DFT results

compound & space group & case & theory & remark & result \\
\hline
Zr & P6$_{3}$/mmc & vacancy-mediated migration of Co, replacing zirconium, with a zirconium-site vacancy as its partner & RPBE on r²SCAN geometries & not checked against measurements & vacancy–solute binding energy, positive for attraction 0.15 eV \\
the gas-phase ligand exchange Pt(CH3)2(CO)2 + BH3 → PtH(CH3)(CO)2 + BH2CH3 & - & - & transition-state theory with Eckart tunneling on ωB97M-V//ωB97X-D3(BJ) & not checked against measurements; overstated, as the saddle lies below the reactants & log10 of the high-pressure-limit rate constant (cm³ molecule⁻¹ s⁻¹) at 100 °C -15.0; log10 of the high-pressure-limit rate constant (cm³ molecule⁻¹ s⁻¹) at 200 °C -14.7; log10 of the high-pressure-limit rate constant (cm³ molecule⁻¹ s⁻¹) at 300 °C -14.5; log10 of the high-pressure-limit rate constant (cm³ molecule⁻¹ s⁻¹) at 400 °C -14.3 \\
elementary step CHNH$_{2}$* + * → NH$_{2}$* + CH* on Si-terminated CoSi$_{2}$(111) & - & - & rev-vdW-DF2 & - & length of the breaking C-N bond in the transition state 2.22 Å; rigid-slab imaginary frequency at the first-order saddle point, given as a positive number 276 cm-1; Bader charge on the adsorbate in the transition state (net) -1.33 e; ZPVE correction to the forward barrier height -0.10 eV \\
SiH(SiH$_{3}$)$_{2}$-H + HOCl reaction (aqueous Si-H oxidation, cluster model of Si) & - & etchant conc. 1 M, single-step oxidation, 3 added explicit H₂O & ωB97M-V/SMD//B3LYP-D4 & this method missed its lab check & free energy of the pre-reaction complex with respect to the isolated reactants at 25 °C 29.4 kJ/mol; Gibbs energy of the transition state relative to the separated reactants (Si-O forms, H-O forms, Si-H breaks, O-Cl breaks and 2 H transfers, 25 °C) 149.8 kJ/mol; free energy of the product complex with respect to the isolated reactants at 25 °C -316.9 kJ/mol \\
trivalent silicon center bonded to one Si and two O atoms near the interface in SiO$_{2}$-covered Si$_{0.75}$Ge$_{0.25}$(110) strained to match Si & - & 1.4 Å into the amorphous SiO2 from interface 1, total charge 0, reaction: Si-H + H2O → Si-OH + H2 & HSE06 + transition-state theory with a kT/h prefactor & one path at one site in one model; the products have a lower arrangement; not checked against measurements & log10(k$_{rev}$/s⁻¹) with zero-point energy correction at 125 °C -9.1; log10(k$_{rev}$/s⁻¹) with zero-point energy correction at 400 °C 0.1 \\
amorphous In-Ga oxide (In:Ga = 1:1) & - & In atom (neighbours O at 2.08, 2.09, 2.21, 2.22, 2.23 and 2.34 Å; nearest metal In at 3.14 Å; 4.95 Å from the defect) at an O vacancy (charge +1; the missing O was bonded to 3 Ga; nearest metals Ga at 1.9 Å, Ga at 2.1 Å, Ga at 2.3 Å, Ga at 3.3 Å and In at 3.4 Å) & DFT-r2SCAN & a learned potential made the glass; the structure isn't a minimum in HSE06; it may ionize in a larger cell; this form is never the stable one in HSE06 & integrated s spin density within the atom's PAW sphere 0.004 electrons; p spin population ρ$_{p}$ inside the atom's PAW sphere 0.003 electrons; net spin of d character in the atom's projector augmented-wave sphere 0.001 electrons \\
H transfer from adsorbed CH$_{2}$CCHC to the Ni/Si-terminated NiSi(010) surface (unit cell with b < a < c) to give CHCCHC* and H* & - & - & harmonic transition-state theory on optB88-vdW//rev-vdW-DF2 & the same calculation in rev-vdW-DF2 missed its lab check on barriers; the surface itself rearranges & log10 of the forward rate constant in s⁻¹ at 200 °C 1.5; log10 of the forward rate constant in s⁻¹ at 300 °C 3.6; log10 of the forward rate constant in s⁻¹ at 400 °C 5.0; log10(k$_{rev}$/s⁻¹) at 300 °C, per site at unit coverages 8.7 \\
monoclinic ZrO$_{2}$ & - & point defect Cr$_\text{Zr}$, net magnetization 0 μB (q = +2), 1 μB (q = +1) & HISS & the same atoms are lower as another defect; the spin is unsure; the host itself traps this carrier about as well; this method missed its lab check & (2+/1+) defect level above the top of the valence band 0.44 eV; (2+/1+) defect level below the bottom of the conduction band 5.69 eV \\
amorphous InGaZnO$_{4}$ cooled from the melt at 3 K/ps & - & O atom (bonded to 1 In, 1 Ga and 2 Zn; 3.82 Å from the defect) at interstitial H (charge -1; as H on metal; nearest metals Ga at 1.6 Å, Zn at 1.8 Å, Zn at 2.5 Å, Ga at 2.6 Å and Zn at 2.7 Å) & HSE06 on r²SCAN geometries & such values missed their lab check; a learned potential made the glass; usually not the lowest form at this charge & C_Q(¹⁷O) 3.10 MHz \\
initially bare amorphous HfO2, after replacing 2.5 O per nm² by 2 Cl each & - & reaction O(surface) + 2 HCl(g) → 2 Cl(surface) + H2O(g), 1.20 nm² cell & HSE06//r²SCAN+rVV10 & not checked against measurements; a rebuilt layer, which a real surface needn't reach; one patch of a glass that a learned potential made & average reaction energy from zero to this coverage -1.82 eV; mean reaction energy between 0.8 nm⁻² and this coverage -1.45 eV \\
cyclo[CH(SiCl2)CHCHCHCH] adsorbed on Si-terminated IrSi(011) (axes b < a < c) & - & - & rev-vdW-DF2 & - & d(Si_ads–Ir_surf), shortest 2.35 Å; d(C_ads–Si_surf), shortest 1.94 Å; d(C_ads–Ir_surf), shortest 2.35 Å; Cl-Si bond length of the adsorbed species 2.12 Å; Si-C bond length of the adsorbed species 1.88 Å; length of the longest C-C bond within the adsorbed species 1.56 Å \\
Mo & Im-3m & substitutional Ge on the Mo site at the 1/2⟨111⟩ screw dislocation, 1/2⟨111⟩ dislocation, line along ⟨111⟩, one defect every 8.1 Å along the dislocation & DFT-PBEsol & the same calculation in r2SCAN missed its lab check in other metals & dislocation binding energy E$_{b}$ (E$_{b}$ > 0 means attraction) 0.63 eV \\